Task: estimate the optB88-vdW//rev-vdW-DF2 result for the reaction Ti(CH3)Cp2* → Ti(CH3)(Cp)* + (Cp)* on Si-terminated C54-TiSi2(111) (remark: the same calculation in rev-vdW-DF2 missed its lab check; a much lower path may exist; DFT didn't follow the whole path).
Answer: activation energy from the adsorbed reactant 1.45 eV

Task: estimate the r²SCAN result for a Ga atom (bonded to 5 O; 3.87 Å from the defect) at interstitial H (charge -1; as H on metal; nearest metals Zn at 1.5 Å, Ga at 2.1 Å, In at 3.3 Å, Zn at 3.4 Å and Ga at 3.5 Å) in amorphous In-Ga-Zn-O (In:Ga:Zn = 1:2:1) (remark: not checked against measurements; a learned potential made the glass; usually not the lowest form at this charge; includes a lasting rearrangement of the glass; without the cell's charged background, about 0.2 eV higher per unit of positive charge; with the core hole its sign may differ).
Answer: Ga 1s binding energy shift in the initial-state approximation, relative to the Ga mean in the pristine film -0.04 eV and initial-state contribution to the Ga 1s binding energy shift, referenced to the same atom with no defect present -0.10 eV